Computed values

| Crystal | Space group | Case | Functional | Result |
|---|---|---|---|---|
| CdCa3O4 | Pmmn, #59 | - | r²SCAN | bulk modulus B 98 GPa |
| MoVFeO7 | P-1, #2 | - | r2SCAN+U, with HSE06's ε∞ | max. Gamma-point phonon frequency (incl. LO/TO splitting) 1043 cm^-1; refractive index for light polarised along the slowest principal axis 2.06 |
| CdGa4Sb4Se | R3m | - | HSE | 300 K lattice thermal conductivity (LTC) along a from the Peierls–Boltzmann equation using HSE06 13.09 W/m-K; b-axis lattice thermal conductivity at 300 K (HSE06, phonon BTE) 13.09 W/m-K; κL,c (300 K, BTE, HSE06) 8.12 W/m-K; MFP below which phonons contribute 50% of κ_lat at 300 K (HSE06, BTE) 154.9 nm; Tr(κL)/3 of the isotope-pure crystal at 300 K from the phonon Boltzmann equation with HSE06 11.65 W/m-K; proportion of heat-carrying phonon scattering due to 4-phonon interactions at 300 K (Peierls-Boltzmann equation, HSE06 hybrid functional) 16.6 % |
| Zr2ScTe4 | C2/m, #12 | - | phonons alone in PBEsol, at 300 K | electron mean free path at 300 K 3.0 nm |
| Ca3Al2O6 (tricalcium aluminate) | P1, #1 | - | a fit to the RPA's screening (on r2SCAN's bands) | range-separation parameter 1.34 Å⁻¹ |
| CoV3Hf2 | R-3m, #166 | - | r2SCAN with spin-orbit coupling | E_inv (r2SCAN, negative for inverted bands) -0.13 eV |
| SnCdAg2SeS3 | Pc, #7 | carriers: holes | HSE06 with spin-orbit coupling where it matters, averaged at 300 K, over all directions | average hole effective mass (HSE06) 1.12 m_e |
| Sc2CSb | P6_3/mmc, #194 | - | r²SCAN | formation enthalpy -0.87 eV/atom |